Calculated properties

Within r2SCAN+rVV10, wurtzite AlN co-doped with Sr (4.17% of cation sites) and Hf (4.17% of cation sites) (zero stress, single Al44Sr2Hf2N48 SQS, homogeneous polarization switching via the nonpolar h-BN-like phase) (remark: this method missed its lab check; real films switch at far lower fields) is found to have an ideal coercive field from the steepest point of the switching energy profile, forward of 29.3 MV/cm and a backward intrinsic coercive field (maximum-slope estimate from the switching path) of 29.0 MV/cm.